Calculated properties

formula	space group	method	remark	enthalpy of mixing ΔH_mix from the F-43m end members MgHfRhGa and MgZrRhGa [meV/atom]
Mg4Hf3ZrRh4Ga4	P-43m	HSE06 hybrid DFT	doubtful: it includes the strain energy of another functional's geometry	-0.095